At the r2SCAN level, V$_{2}$Rh$_{5}$Pt$_{5}$ in C2/m shows a states at Fermi level with spin-orbit coupling of 0.88 per eV per atom and a cohesive energy with spin-orbit coupling of 5.47 eV/atom.

According to r2SCAN, FePdSb$_{4}$ in P2/m has a states at Fermi level with spin-orbit coupling of 0.22 per eV per atom.

At the r2SCAN+rVV10 level, CuTi$_{2}$Te$_{4}$ in Fd$\bar{3}$m shows a states at Fermi level with spin-orbit coupling of 0.52 per eV per atom.

According to r2SCAN+rVV10, Cs$_{3}$U$_{3}$SnS$_{8}$ in R$\bar{3}$m has a states at Fermi level with spin-orbit coupling of 0.29 per eV per atom.